crystal, space group, case, functional, remark, result
gaseous Ge(O)Me, -, name: methyloxogermanium, binary-encounter-Bethe (BEB) theory on Hartree-Fock orbitals with an ωB97M-V threshold, not checked against measurements; its ionization threshold is unsure, total electron-impact ionization cross section at 70 eV 7.40 Å²; total electron-impact ionization cross section at 100 eV 7.18 Å²; total electron-impact ionization cross section at 200 eV 5.67 Å²; total electron-impact ionization cross section at 500 eV 3.32 Å²; total electron-impact ionization cross section at 1000 eV 2.01 Å²
"α-quartz SiO2(0001) with a geminal silanol density of 9.7 nm⁻², after 9.7 nm⁻² of surface OH was swapped for Cl", -, "reaction OH(surface) + HCl(g) → Cl(surface) + H2O(g), 1.44 nm² cell", rev-vdW-DF2//r2SCAN+rVV10, "not checked against measurements; a rebuilt layer, which a real surface needn't reach", average reaction energy from zero to this coverage 0.53 eV; mean ΔE_rxn from 6.3 nm⁻² up to this coverage 0.67 eV
aqueous [MoO3(C2H3NO2)]²⁻, -, "trigonal bipyramidal, singlet, ligand bound by 1 O on N and 1 carbonyl O; ligand, in any protonation state: acetohydroxamate", B3LYP-D4/C-PCM with 12 explicit outer waters, -, mean bond length from Mo to the ligand's O on N 2.017 Å; mean bond length from Mo to the ligand's carbonyl O 2.202 Å; d_avg(Mo=O) 1.751 angstrom; total number of HBs donated to the outer solvating waters 0.00; number of hydrogen bonds accepted from outer-sphere water molecules 8
"In-Ga-Zn oxide (amorphous, 5:1:3 metal atomic ratio)", -, "O atom (bonded to 4 In at 2.16 to 2.35 Å), defect-free, quenched sample 1", r2SCAN, such values missed their lab check; a learned potential made the glass, ¹⁷O NMR quadrupolar coupling parameter C_Q -2.34 MHz; EFG asymmetry parameter η 0.29
BN adsorbed on Ni-terminated δ-Ni2Si(100) (axes b < a < c), -, -, RPBE//rev-vdW-DF2, the same calculation in rev-vdW-DF2 missed its lab check, "formation energy relative to BH3(g), NH3(g) and H2(g) -0.08 eV"
Mo(110) with 3.6 I/nm² on the terrace, -, "etch step *MoI2 + *I → MoI3(g) (the Mo is an adatom, and takes I from the terrace), 1.12 nm² cell", RPBE//r2SCAN+rVV10, not checked against measurements; a higher saddle may lie on the way; another form of the site takes a further ligand with no barrier, activation barrier 0.27 eV; backward barrier from the adsorbed product state 0.26 eV
reactant complex of the gas-phase oxidative addition Ir(hfac)(CO) + NH3 → IrH(hfac)(NH2)(CO), -, singlet; hfac: hexafluoroacetylacetonate, PBE0-D3(BJ)//ωB97X-D3(BJ), not checked against measurements, enthalpy change from the free reactants at 298 K -222.2 kJ/mol
gas-phase reaction Ir(allyl)(CO)2 → Ir(CO)2 + allyl, -, -, PBE0-D3(BJ), -, "closest Ir···C distance to the leaving ligand in the undissociated reactant 2.176 angstrom; longest Ir-C(leaving ligand) distance in the reactant geometry 2.191 angstrom; summed Wiberg-Mayer bond order to the departing ligand 1.04; q_Bader(LG), reactant (LG = leaving group) -0.17 e; electronic dissociation energy with fragments kept at their geometries in the reactant 457 kJ/mol"
isolated neutral Cu–Se diatomic system, -, "lowest electronic state found, spin-unrestricted", scalar-relativistic r2SCAN, -, expectation value of the total spin-squared operator S² at r = 0.6 Å 0.75; expectation value of the total spin-squared operator S² at r = 0.7 Å 0.76; expectation value of the total spin-squared operator S² at r = 0.8 Å 0.76; expectation value of the total spin-squared operator S² at r = 0.9 Å 0.76; expectation value of the total spin-squared operator S² at r = 1 Å 0.76; expectation value of the total spin-squared operator S² at r = 1.1 Å 0.76
gaseous SnMe2Ph, -, name: dimethyl(phenyl)tin, ωB97M-V//ωB97X-D3(BJ), not checked against measurements, AIE 6.11 eV
"Ru cluster with 4 atoms on θ-TaN(0001), the next N sites being fully occupied by NH", -, unreacted with the surface, PBEsol, the same calculation in r2SCAN+rVV10 missed its lab check; a lower flat form between the capping groups may have been missed; rests on an intact structure that is metastable against reacting with the surface; an idealized termination, energy of the heaped or upright form less the flat-lying form -2.95 eV
"W (110), bare", -, "reaction Mo(CO)6 → Mo(CO)5* + CO* at a full inhibitor layer of iodoethane (bound by EtI → C2H4* + I* + ½ H2; 2.7 per nm²), 1.48 nm² cell, gas at 10 Pa", transition-state theory on rev-vdW-DF2//r2SCAN+rVV10, "not checked against measurements; from a constrained structure, not a true saddle; the inhibitors move aside, over an unknown barrier; the product can fall back, so it assumes a further step that takes 1 s; the top may be a constrained point on the way into the layer; with estimated vibrations", "lg(r_net / s⁻¹) per site, competing pathways excluded, T = 150 °C -6.3; lg(r_net / s⁻¹) per site, competing pathways excluded, T = 250 °C -6.1; lg(r_net / s⁻¹) per site, competing pathways excluded, T = 350 °C -7.5"
hexagonal MoP, "P-6m2, no. 187", "freestanding 1.12 nm thick membrane with (10-10) surface orientation, made, 8 atomic layers, unlike faces with the top one P-terminated, with 9.7 F atoms/nm² adsorbed in an ordered layer on the top face", PBEsol on rescaled r2SCAN geometries, -, N(EF) per atom of the conductor 0.540 states/(eV atom)
free-standing (101) slab of polar orthorhombic (Pca21) Hf0.5Zr0.5O2 with 4 cation layers, -, "polar axis c, Hf and Zr in alternate planes, with 1 × (OH⁻ added on the positive face and H⁺ added on the negative face) per 37 Å² cell", r2SCAN+rVV10, not checked against measurements, film-center polar displacement along the bulk polar direction divided by the bulk polar displacement 117 %; mid-film cation–anion polar displacement (in-plane magnitude) 0.243 angstrom; out-of-plane cation displacement relative to the anions at the slab centre (towards the positive face) 0.237 angstrom
diffusion of the interstitial H along the Σ19 (331)[1-10] symmetric tilt grain boundary in diamond-cubic Si, -, charge 0, DD-PBE0, not checked against measurements, activation energy for migration along [11-6] 0.63 eV
PhEt adsorbed on Ru(10-11), -, PhEt: ethylbenzene, r2SCAN+rVV10//rev-vdW-DF2, the same calculation in rev-vdW-DF2 missed its lab check, adsorption energy ΔE_ads (exothermic negative) -3.26 eV; E_form using CH4 gas and H2 gas as references 5.31 eV
alpha-Al2O3, "R-3c, no. 167", "Cr_Al defect, charge 0, spin 3/2, about C3 symmetry, nucleus: Al with 6 O at 1.85 to 1.99 Å, 2.64 Å from the atom with the most spin", DD-PBE0 on HSE06 geometries, -, ²⁷Al CQ 2.87 MHz; integrated spin magnetization in the atom's Voronoi volume 0.001 electrons
cubic AlRu, "Pm-3m, no. 221", "in biaxial tension in (110), equal strains in the plane, free along its normal", RPBE, not checked against measurements; in r2SCAN an instability sets in before the peak, first-peak true stress of the perfect crystal in biaxial tension 20.9 GPa; biaxial ε_eng at σ_peak 11.1 %
Al-doped tetragonal (P42/nmc) Hf0.5Zr0.5O2 with Al on 6.25% of cation sites and compensating vacancies on 1.56% of O sites, -, "stress-free, one quasi-random Hf15Zr15Al2O63 cell", r2SCAN+rVV10, not checked against measurements, shortest pseudocubic lattice parameter 5.049 angstrom; intermediate edge length of the pseudocubic cell 5.052 angstrom; longest pseudocubic lattice parameter 5.183 angstrom
"Ge-substituted Pca2₁ Hf0.5Zr0.5O2, 6.25% of cation sites", -, "stress-free, one quasi-random Hf15Zr15Ge2O64 cell", HSE06, not checked against measurements, calculated E_gap (counting any defect levels) 5.64 eV
"In-Ga-Zn oxide (amorphous, 2:3:1 metal atomic ratio)", -, "O atom (bonded to 1 In and 2 Ga at 1.85 to 2.14 Å) (the higher in coupling of 2 such), defect-free, quenched sample 2", r2SCAN, such values missed their lab check; a learned potential made the glass, ¹⁷O NMR quadrupolar coupling parameter C_Q 5.99 MHz; EFG asymmetry parameter η 0.47
amorphous In-Ga oxide (In:Ga = 3:1), -, "O atom (bonded to 4 In at 2.11 to 2.29 Å), defect-free, quenched sample 3", r2SCAN, "such values missed their lab check; a learned potential made the glass; the sign means little, as η is near 1", ¹⁷O NMR quadrupolar coupling parameter C_Q 1.15 MHz; EFG asymmetry parameter η 0.95
S substituting for Si at the coincidence interface of tetragonal MoSi2(110) with Ti-terminated TiN(111), -, "one solute atom per 0.71 nm², matched at 4:9 surface cells, rotated by 0.1°, TiN strained by 0.9% and 0.6%", r2SCAN, "this method missed its lab check; an idealized interface, with no sites tried inside the TiN; the conductor would break within itself first", "Rice-Wang change in work of separation per solute atom, solute on the MoSi2 fracture surface (negative if embrittling) -1.33 eV; change in ideal work of separation per unit area on solute segregation, solute remaining on the MoSi2 surface -0.30 J m⁻²"
TiPt8, I4/mmm, r2SCAN structure, LAK + Boltzmann transport with a constant mean free path, not checked against measurements, "relative resistivity change in a transverse magnetic field (orbital effect, averaged over three axes, B times mean free path of 100 T nm) 3.1 %; relative resistivity change in a transverse magnetic field (orbital effect, averaged over three axes, B times mean free path of 1000 T nm) 60 %; three-axis-averaged longitudinal orbital magnetoresistance at Bλ = 100 T·nm 1.4 %; three-axis-averaged longitudinal orbital magnetoresistance at Bλ = 1000 T·nm 16 %"